Formula  Case  Theory  Shortest bond length from Te to the ligand's phenolic O [Å]  Longest bond length from Te to the ligand's phenolic O [Å]  Shortest bond length from Te to hydroxide [Å]  Longest bond length from Te to hydroxide [Å]
aqueous [Te(C6H4O2)(OH)2] complex  seesaw, singlet, ligand bound by 2 phenolic O; ligand, in any protonation state: catecholate  B3LYP-D4/C-PCM with no outer waters  2.011  2.120  1.975  2.018